{"compound": "adsorbate-free cubic-phase TaN(100) with structural distortion", "system": "surface Ta atom (bonded to H and 5 N; 0.5 Å below the adsorbate-free surface's top heavy atom) beside reacted AsH3 (split into AsH2 (on Ta) and H (on Ta)), θ = 0.65 nm⁻²", "method": "r2SCAN ΔSCF on r2SCAN+rVV10 geometries", "remark": "its lab check passed, but had no case like this; the thin slab distorts; the surface is metastable, as it has a lower form; the slab is probably too thin, so it may be 0.4 eV off; its calibration, in a metal, may not carry over; other products may be lower", "binding energy Eb of the tantalum 4f7/2 level with respect to the Fermi energy after calibration to one experimental line [eV]": 23.86}